According to GGA-PBEsol, Ni8RhTa2 in C2/m, no. 12 has an average volume per atom of 12 Å3/atom.

At the GGA-PBEsol level, Pd3Au4FeMn in P1, no. 1 shows an average volume per atom of 15 Å3/atom.

At the GGA-PBEsol level, TaRhCoPt in Pmmm (+0.5% uniaxial strain along [001]) shows an average volume per atom of 14 Å3/atom.

According to MACE-MPA-0+D3(BJ) (machine-learned potential), P8TeSe11 in P1, no. 1 has an average volume per atom of 25 Å3/atom.

According to MACE-MPA-0 (machine-learned potential), RuCaSrH6 in F-43m, no. 216 has an average volume per atom of 12 Å3/atom.

At the HSE level, Pd7Cd in Fm-3m (+1.2% biaxial strain in the (110) plane) shows an average volume per atom of 16 Å3/atom.

At the r²SCAN level, Pt2PdSrO6 in Cmmm, no. 65 shows an average volume per atom of 12 Å3/atom.

At the GGA-PBEsol level, Pb4HgS3Se2 in I4/mmm, no. 139 shows an average volume per atom of 26 Å3/atom.